First-principles data

ωB97M-V//r2SCAN+rVV10 predicts that XeF2 adsorbed on amorphous InGaZnO4 with 6.9 OH per nm² (coverage 0.86 per nm², reacted: split into Xe (unbound), F (on Ga and Zn) and F (on Ga), 2 Xe-F bonds opened) (remark: not checked against measurements; one small patch, and a learned potential made the glass; the surface is metastable, as it has a lower form; other products may be lower) has a reactive adsorption energy relative to the gas-phase molecule (negative = exothermic) of -1.08 eV.
r2SCAN ΔSCF on r2SCAN+rVV10 geometries gives a B atom (in B2H6; bonded to 3 H, and to O of the surface) of reacted B2H6 (rearranged) on am-Al₂O₃ with a surface OH concentration of 7.2 per nm² (coverage = 0.90/nm2) (remark: its lab check passed, but had no case like this; one small patch, and a learned potential made the glass; the surface is metastable, as it has a lower form; other products may be lower) a B 1s binding energy (referenced to the vacuum level of the adsorbate-free surface, calibrated to one measured line) of 195.52 eV.
r2SCAN+rVV10 predicts that an In atom (bonded to 3 C, and to 3 Mo of the surface) of intact adsorbed InMe3 on bare Mo(110) (coverage 0.89 per nm²) (remark: partly dissociated, with a bond stretched by over 18%; at best metastable, as a reacted form is lower) has a shortest In–C bond of 2.19 Å, a largest bonded In–C distance of 2.58 Å, a shortest In–Mo bond length to the surface of 2.92 Å, a longest adsorbate–surface In–Mo bond of 3.19 Å and a vertical position with respect to the top non-H surface atom prior to adsorption of 2.4 Å.
transition-state theory on rev-vdW-DF2//r2SCAN+rVV10 predicts that the reaction O-H* + Ru(EtCp)(NC4H4) → O-Ru(EtCp)* + pyrrole (Ru(EtCp)(NC4H4) = (ethylcyclopentadienyl)(pyrrolyl)ruthenium) at a full inhibitor layer of bis(dimethylamino)dimethylsilane (bound by SiMe2(NMe2)2 + H* → SiC4H12N* + C2H7N; 2.1 per nm²), less one molecule per cell, on amorphous SiO2 with 4.1 OH per nm² (1.45 nm² cell, gas at 10 Pa) (remark: not checked against measurements; no saddle was found; one patch of a glass that a learned potential made; the products lie above the transition state; the reference layer relaxed to a lower form; the slab has a lower form; with estimated vibrations) has a common logarithm of the net per-site reaction rate in s⁻¹ at 150 °C, competition from other reactions ignored of -9.5, a common logarithm of the net per-site reaction rate in s⁻¹ at 250 °C, competition from other reactions ignored of -7.0 and a common logarithm of the net per-site reaction rate in s⁻¹ at 350 °C, competition from other reactions ignored of -5.3.
DD-r2SCAN gives a Ge atom occupying a N lattice site in beta-Si₃N₄ (ground-state structure at each charge state q) (remark: not checked against measurements) a relaxation volume in charge state -1 with the Fermi level at the valence band maximum of 12.5 Å3, a relaxation volume (charge state -1, electron reservoir at the CBM) of 10.3 Å3, a strain derivative of the defect formation energy, dE_f/dε, for biaxial tension in the (001) plane, q = -1, EF at the VBM of -279 meV/%, a lowest slope of formation energy vs. tensile strain among defect orientations, uniaxial stress along [100], charge -1, Fermi level at the valence band maximum of -242 meV/% and a maximum strain derivative of the defect formation energy over orientations, uniaxial tension along [100], charge state -1, Fermi level at the VBM of 124 meV/%.
transition-state theory with Eckart tunneling on PW6B95-D3(BJ)//ωB97X-D3(BJ) predicts that the gas-phase reaction SiCl3(CH2CH2CH3) + SiH(OSiH3)3 → SiHCl2(CH2CH2CH3) + SiCl(OSiH3)3 (second reactant: a molecular model of a hydride; surface modeled: silica) (remark: not checked against measurements) has a log10 of the high-pressure-limit rate constant (cm³ molecule⁻¹ s⁻¹) at 100 °C of -38.8, a log10 of the high-pressure-limit rate constant (cm³ molecule⁻¹ s⁻¹) at 200 °C of -34.1, a log10 of the high-pressure-limit rate constant (cm³ molecule⁻¹ s⁻¹) at 300 °C of -31.0 and a log10 of the high-pressure-limit rate constant (cm³ molecule⁻¹ s⁻¹) at 400 °C of -28.7.
r2SCAN gives Gd-doped wurtzite GaN with Gd on 8.33% of cation sites (biaxially strained (+1%) (0001) film, single Ga₄₄Gd₄N₄₈ SQS, coherent polarization reversal through the layered hexagonal phase) a Ps along c (ΔP/2) of 122.6 μC/cm2.
r2SCAN + transition-state theory with a kT/h prefactor predicts that O vacancy near the amorphous Al₂O₃/amorphous SiO₂ interface (1.2 Å into the amorphous Al2O3 from interface 1, total charge +2, reaction: H in the O vacancy + H on a nearby anion → the vacancy + H2) (remark: one path at one site in one model; an end point may not be fully relaxed; more than one step, with one saddle converged; the reactants have a lower arrangement; not checked against measurements) has a common logarithm of the forward rate coefficient in s⁻¹, with zero-point correction, at 125 °C of 7.1 and a common logarithm of the forward rate coefficient in s⁻¹, with zero-point correction, at 400 °C of 9.7.
PBEsol on HSE06 geometries gives an interstitial Fe atom in monoclinic HfO₂ (P2₁/c, no. 14) (charge +2, spin 2, about Ci symmetry, nucleus: Hf with 7 O at 2.04 to 2.22 Å, 2.99 Å from the atom with the most spin, mean of 2 alike) (remark: hardly checked against measurements for such a metal; the isotropic part lacks core polarization) a Hf-177 isotropic HFCC of 2.02 MHz and a ¹⁷⁷Hf anisotropic hyperfine parameter b (A∥ = a + 2b) of 0.12 MHz.
PBEsol + a Boltzmann size-effect model predicts that Rh₂P (Fm3̄m, no. 225) (Fuchs–Sondheimer p = 0, no grain-boundary scattering, averaged over orientations) (remark: not checked against measurements; its bulk resistivity comes from a calculation that missed its lab check) has a square-wire resistivity at 295 K and 5 nm linewidth of 21.9 μΩ·cm, a square-wire resistivity at 295 K and 10 nm linewidth of 12.9 μΩ·cm, a square-wire resistivity at 295 K and 20 nm linewidth of 8.30 μΩ·cm and a square-wire resistivity at 295 K and 50 nm linewidth of 5.49 μΩ·cm.
r2SCAN+rVV10 gives Pb/F co-substituted rutile TiO₂ (1 Ti-site Pb and 2 O-site F per 8 f.u.) (lowest-energy atomic arrangement found, Imm2 after optimization at zero stress) (remark: not checked against measurements) an O contribution to the valence band maximum of 0.52, a Pb contribution to the valence band maximum of 0.31, a Ti contribution to the valence band maximum of 0.16, a fractional contribution of titanium to the conduction band edge of 0.94 and a fractional contribution of oxygen to the conduction band edge of 0.05.
r2SCAN predicts that dissolved Na in WSi2 (I4/mmm) (rich limits set by the pure elements or spontaneous vacancies, ignoring other compounds) (remark: this method missed its lab check; may not be converged with the cell's size; this route is in doubt) has a Q (V_Si mechanism, equilibrium, W-rich, from the most stable site) of 2.71 eV and an equilibrium Ea for Si-vacancy-assisted diffusion from the ground-state site, Si-rich of 3.17 eV.